Simulation summary

Crystal, System, Theory, Remark, In 3d BE shift vs. mean In BE of the defect-free film [eV]
amorphous indium gallium zinc oxide with an atomic ratio of In:Ga:Zn = 3:2:1, "In atom (with a share of the trapped electrons; neighbours O at 2.15, 2.31, 2.32, 2.51, 2.55 and 2.65 Å; nearest metal In at 2.95 Å; 2.65 Å from the defect) at interstitial H (charge -1; as a hydroxyl; nearest metals Ga at 2.4 Å, Ga at 2.5 Å, Zn at 2.5 Å, In at 2.7 Å and In at 2.7 Å)", HSE06 ΔSCF on r2SCAN geometries, "not checked against measurements; a learned potential made the glass; it may ionize in a larger cell; metals trap two of the electrons, and in HSE06 such forms are almost never as stable as charge +1; without the cell's charged background, about 0.2 eV higher per unit of positive charge", -0.57
amorphous indium-zinc oxide (1:3 In:Zn), "In atom (neighbours O at 2.07, 2.12 and 2.17 Å; H at 1.73 Å; nearest metal Zn at 3.23 Å; 1.73 Å from the defect) at an O vacancy holding one H (charge -1; as H on metal; the missing O was bonded to 3 In and 1 Zn; nearest metals Zn at 1.8 Å, In at 1.9 Å, Zn at 2.0 Å, In at 2.8 Å and In at 3.7 Å)", LAK ΔSCF on r2SCAN geometries, "not checked against measurements; a learned potential made the glass; it may ionize in a larger cell; metals trap two of the electrons, and in HSE06 such forms are almost never as stable as charge +1; includes a lasting rearrangement of the glass; without the cell's charged background, about 0.2 eV higher per unit of positive charge", -0.37
amorphous indium gallium zinc oxide with an atomic ratio of In:Ga:Zn = 1:1:4, "In atom (with a share of the trapped electrons; neighbours O at 2.08, 2.09 and 2.12 Å; nearest metal In at 2.77 Å; 3.54 Å from the defect) at interstitial H (charge -1; as a hydroxyl; nearest metals Zn at 2.5 Å, Zn at 2.5 Å, In at 2.7 Å, Zn at 2.7 Å and Zn at 2.8 Å)", r2SCAN ΔSCF, "not checked against measurements; a learned potential made the glass; metals trap two of the electrons, and in HSE06 such forms are almost never as stable as charge +1; includes a lasting rearrangement of the glass; without the cell's charged background, about 0.2 eV higher per unit of positive charge", -0.21
amorphous indium-gallium oxide (1:5 In:Ga), "In atom (with a share of the trapped electrons; neighbours O at 2.11, 2.12 and 2.13 Å; nearest metal Ga at 2.62 Å; 5.15 Å from the defect) at an O vacancy holding one H (charge -1; as H on metal; the missing O was bonded to 3 Ga; nearest metals Ga at 1.8 Å, Ga at 1.8 Å, Ga at 2.6 Å, Ga at 3.4 Å and Ga at 3.5 Å)", HSE06 ΔSCF on r2SCAN geometries, "not checked against measurements; a learned potential made the glass; metals trap two of the electrons, and in HSE06 such forms are almost never as stable as charge +1; includes a lasting rearrangement of the glass; without the cell's charged background, about 0.2 eV higher per unit of positive charge", -0.13
amorphous indium gallium zinc oxide with an atomic ratio of In:Ga:Zn = 10:1:1, "In atom (neighbours O at 2.10, 2.16, 2.17 and 2.36 Å; H at 1.85 Å; nearest metal Zn at 2.96 Å; 1.85 Å from the defect) at an O vacancy with one H 3.6 Å away (charge -1; as H on metal; the missing O was bonded to 3 In and 1 Zn; the metals nearest to the vacant site are In at 1.7 Å, In at 2.0 Å, In at 2.3 Å, In at 3.5 Å and In at 3.9 Å)", HSE06 ΔSCF on r2SCAN geometries, "not checked against measurements; a learned potential made the glass; it may ionize in a larger cell; metals trap two of the electrons, and in HSE06 such forms are almost never as stable as charge +1; without the cell's charged background, about 0.2 eV higher per unit of positive charge", 0.19
amorphous indium-zinc oxide (1:2 In:Zn), "In atom (with a share of the trapped electrons; neighbours O at 2.10, 2.15 and 2.34 Å; nearest metal In at 2.91 Å; 3.73 Å from the defect) at interstitial H (charge -1; as a hydroxyl; nearest metals Zn at 2.4 Å, In at 2.5 Å, Zn at 2.6 Å, In at 2.7 Å and Zn at 2.7 Å)", HSE06 ΔSCF on r2SCAN geometries, "not checked against measurements; a learned potential made the glass; it may ionize in a larger cell; metals trap two of the electrons, and in HSE06 such forms are almost never as stable as charge +1; without the cell's charged background, about 0.2 eV higher per unit of positive charge", -0.38
InGaZnO4 in a low-density amorphous state at 5.24 g/cm³, "In atom (neighbours O at 2.00, 2.06, 2.07 and 2.14 Å; nearest metal Zn at 3.34 Å; 2.29 Å from the defect) at an O vacancy (charge +2; the missing O was bonded to 1 In, 1 Ga and 1 Zn; nearest metals Zn at 1.8 Å, In at 2.3 Å, Ga at 2.5 Å, Ga at 3.5 Å and In at 4.0 Å)", r2SCAN ΔSCF, "not checked against measurements; a learned potential made the glass; includes a lasting rearrangement of the glass; without the cell's charged background, about 0.2 eV higher per unit of positive charge", 0.38
a-In2O3, "In atom (neighbours O at 2.13, 2.17, 2.19, 2.22 and 2.33 Å; H at 1.91 Å; nearest metal In at 3.25 Å; 1.91 Å from the defect) at an O vacancy holding one H (charge +1; as H on metal; the missing O was bonded to 4 In; nearest metals In at 2.1 Å, In at 2.1 Å, In at 2.4 Å, In at 2.5 Å and In at 3.5 Å)", r2SCAN ΔSCF, "not checked against measurements; a learned potential made the glass; without the cell's charged background, about 0.2 eV higher per unit of positive charge", 0.30
amorphous indium gallium zinc oxide with an atomic ratio of In:Ga:Zn = 2:3:1, "In atom (neighbours O at 2.04, 2.13, 2.18, 2.20, 2.33 and 2.63 Å; nearest metal Ga at 3.21 Å), pristine, quenched model 4", LAK ΔSCF on r2SCAN geometries, not checked against measurements; a learned potential made the glass, 0.11
amorphous indium-gallium oxide (2:1 In:Ga), "In atom (neighbours O at 2.10, 2.11, 2.17, 2.43, 2.44 and 2.55 Å; H at 1.96 Å; nearest metal Ga at 3.20 Å; 1.96 Å from the defect) at interstitial H (charge -1; as H on metal; nearest metals In at 2.0 Å, In at 2.0 Å, Ga at 3.0 Å, Ga at 3.2 Å and In at 3.5 Å)", HSE06 ΔSCF on r2SCAN geometries, "not checked against measurements; a learned potential made the glass; usually not the lowest form at this charge; includes a lasting rearrangement of the glass; without the cell's charged background, about 0.2 eV higher per unit of positive charge", -0.19
amorphous indium-gallium oxide (1:1 In:Ga), "In atom (with a share of the trapped electrons; neighbours O at 2.08, 2.23, 2.29 and 2.34 Å; nearest metal In at 2.87 Å; 2.04 Å from the defect) at an O vacancy holding one H (charge -1; as H on metal; the missing O was bonded to 4 In; nearest metals In at 2.0 Å, In at 2.1 Å, In at 2.3 Å, In at 2.4 Å and In at 3.8 Å)", r2SCAN ΔSCF, "not checked against measurements; a learned potential made the glass; it may ionize in a larger cell; metals trap two of the electrons, and in HSE06 such forms are almost never as stable as charge +1; without the cell's charged background, about 0.2 eV higher per unit of positive charge", -0.89
amorphous indium-zinc oxide (5:1 In:Zn), "In atom (neighbours O at 2.10, 2.15, 2.20 and 2.20 Å; H at 1.82 Å; nearest metal Zn at 3.28 Å; 1.82 Å from the defect) at an O vacancy holding two H (charge 0; as two H on metals; the missing O was bonded to 3 In; nearest metals In at 1.8 Å, In at 2.3 Å, In at 2.4 Å, In at 3.1 Å and In at 3.3 Å)", r2SCAN ΔSCF, not checked against measurements; a learned potential made the glass, 0.39
amorphous indium gallium zinc oxide with an atomic ratio of In:Ga:Zn = 2:1:3, "In atom (neighbours O at 2.09, 2.12, 2.17, 2.23, 2.26 and 2.35 Å; nearest metal In at 3.21 Å), pristine, quenched model 7", LAK ΔSCF on r2SCAN geometries, not checked against measurements; a learned potential made the glass, -0.29
amorphous In-Zn oxide (In:Zn = 2:1), "In atom (neighbours O at 2.11, 2.12, 2.13 and 2.25 Å; H at 1.82 Å; nearest metal Zn at 3.19 Å; 1.82 Å from the defect) at an O vacancy holding one H (charge +1; as H on metal; the missing O was bonded to 4 In; nearest metals In at 1.9 Å, In at 2.4 Å, In at 2.4 Å, In at 2.8 Å and Zn at 3.5 Å)", HSE06 ΔSCF on r2SCAN geometries, "not checked against measurements; a learned potential made the glass; without the cell's charged background, about 0.2 eV higher per unit of positive charge", -0.06
amorphous indium gallium zinc oxide with an atomic ratio of In:Ga:Zn = 2:1:2, "In atom (with a share of the trapped electrons; neighbours O at 2.28, 2.29, 2.34 and 2.42 Å; H at 2.30 Å; nearest metal Zn at 2.81 Å; 1.68 Å from the defect) at an O vacancy with one H 2.1 Å away (charge -1; as H on metal; the missing O was bonded to 3 In and 1 Zn; the metals nearest to the vacant site are Zn at 1.7 Å, In at 1.7 Å, In at 2.1 Å, In at 2.6 Å and Zn at 3.6 Å)", r2SCAN ΔSCF, "not checked against measurements; a learned potential made the glass; it may ionize in a larger cell; metals trap two of the electrons, and in HSE06 such forms are almost never as stable as charge +1; without the cell's charged background, about 0.2 eV higher per unit of positive charge", -0.17
amorphous In-Ga-Zn oxide (In:Ga:Zn = 3:1:2), "In atom (neighbours O at 2.08, 2.17, 2.18, 2.24 and 2.26 Å; H at 1.96 Å; nearest metal In at 3.16 Å; 1.96 Å from the defect) at an O vacancy holding two H (charge +2; as one H on metal and a hydroxyl; the missing O was bonded to 4 In; nearest metals In at 2.1 Å, In at 2.3 Å, In at 2.3 Å, In at 2.6 Å and Ga at 3.5 Å)", HSE06 ΔSCF on r2SCAN geometries, "not checked against measurements; a learned potential made the glass; without the cell's charged background, about 0.2 eV higher per unit of positive charge", -0.11